PBE run on tetragonal Cs2ICl in #123 (remark: doubtful: the cell and its end members may not have kept one structure) finished: ΔE_mix vs. Pm-3m CsCl and Pm-3m CsI = 49.67 meV per atom